We ran optB88-vdW on a (100) surface slab of Ni$_{2}$AuGa (thickness ≈ 9 Å, indices referred to the ordered cell, Pd substituted for the outermost Ni) and found that its density of states within about 0.2 eV of the Fermi energy is 0.469 states/eV per atom.

When Pd$_{\mathrm{Au}}$ in NiAu$_{2}$ (I4/mmm, no. 139) (1 out of 18) is calculated with PBEsol, the substitution energy E$_{sub}$ is -0.09 eV.

We ran HSE06 on a (001)-oriented surface of PbAl$_{2}$TiO$_{6}$ (C2/c, no. 15) (5.5-Å-thick slab) and found that its ionization energy is 6.86 eV.

We ran HSE06 on Sc$_{\mathrm{Y}}^{×}$ (site 1 of 3) in Y$_{5}$Sc$_{3}$Sb$_{8}$ (R-3m, no. 166) (vs. pure elements, 32 atoms/cell) (remark: doubtful: it includes the strain energy of another functional's geometry) and found that its E$_{form}$ is 0.49 eV.

When TiWO$_{3}$ (C2/m, no. 12) is calculated with r2SCAN, the formation energy per atom is -2.33 eV/atom.

When Hf$_{\mathrm{Ca}}$ (next to 3 Ba, 1 Ca and 4 Sr) in Ba$_{2}$Sr$_{2}$Ca$_{3}$ (R-3m, no. 166) (1 out of 12) is calculated with optB88-vdW, the density of states within about 0.4 eV of the Fermi energy is 1.424 states/eV per atom.

When AgTeF$_{6}$ (Fm-3m, no. 225) is calculated with PET-MAD-S 1.6 (machine-learned potential), the formation energy per atom is -1.84 eV/atom.

We ran LDA on Mo$_{\mathrm{Zn}}^{×}$ in MoZn$_{3}$ (Pm-3m, no. 221) (32-atom simulation cell, Zn-rich chemical potentials) (remark: doubtful: it includes the strain energy of another functional's geometry) and found that its E$_{form}$ is 1.64 eV.

We ran r2SCAN on Li$_{\mathrm{Nb}}^{×}$ in Li$_{2}$BaNb$_{2}$O$_{7}$ (I4/mmm, no. 139) (cell size N$_{atoms}$ = 24) and found that its calculated largest energy gap near the Fermi level is 0.639 eV and its calculated energy separation between the highest filled and lowest empty states is 0.000 eV.

We ran r²SCAN+SOC on a (100)-oriented surface of Ta$_{2}$SnSe$_{4}$ (Imm2, no. 44) (8.5-Å-thick slab) and found that its density of states within about 0.2 eV of the Fermi energy is 0.380 states/eV per atom.

We ran rev-vdW-DF2 on HfP$_{2}$O$_{6}$F$_{2}$ (P-3m1, no. 164) and found that its volume per atom is 13.6 Å3/atom.

We ran HISS on Co2AgAl (P-6m2) and found that its calculated bandgap energy is 0.00 eV.

When Pt$_{\mathrm{Co}}$ (14-fold site) in Ru$_{2}$RhCo$_{2}$Al$_{5}$ (P1, no. 1) (1 out of 6) is calculated with r2SCAN, the unit-cell edge length a is 2.960 Å, the cell length b is 6.539 Å, the cell length c is 6.555 Å, the doped-site bond distance d$_{avg}$, averaged over the 14 nearest neighbours is 2.736 Å and the ΔV$_{atom}$/V$_{atom}$ is 1.371 %.

When Cu$_{\mathrm{Co}}$ in CoAl$_{5}$ (I4/mcm, no. 140) (1 out of 4) is calculated with r2SCAN, the density of states within about 0.4 eV of the Fermi energy is 0.288 states/eV per atom.

We ran HSE12 on C$_{\mathrm{N}}$ (site 2 of 8) in ordered In$_{0.25}$Al$_{0.75}$N (Pm, no. 6) (1 out of 16) and found that its calculated largest energy gap near the Fermi level is 1.765 eV, its calculated energy separation between the highest filled and lowest empty states is 1.697 eV, its total magnetization of the cell is 1 Bohr magnetons and its largest single-site spin moment (m$_{max}$) is 0.473 Bohr magnetons.

When ZrNi$_{5}$B$_{2}$ (Immm, no. 71) is calculated with PET-OMat-S (machine-learned potential), the volume per atom is 10.7 Å3/atom.